DFT results

Nb substituting for Ge in pyrite-type GeN2 (Pa-3) (1 in 16) was studied in r2SCAN (remark: doubtful), where its largest local magnetic moment (spin contribution) equals 0.548 μB.

Within r2SCAN, an As substitutional on S (next to 3 Ba, 1 Ca and 2 Sr) in Ba₂CaS₄Sr (P2/m, monoclinic) (1 of 16 replaced) (remark: doubtful) is found to have a largest local magnetic moment (spin contribution) of 0.590 μB.

Within r²SCAN+D3(BJ)-ATM, a W substitutional on Ga in rock salt GaN (1 of 16 replaced) is found to have a largest local magnetic moment (spin contribution) of 1.605 μB.

Within LDA, the (0 1 0) surface of FeNi₅ (Cmmm, orthorhombic) (5.2 Å slab) is found to have a largest local magnetic moment (spin contribution) of 2.729 μB.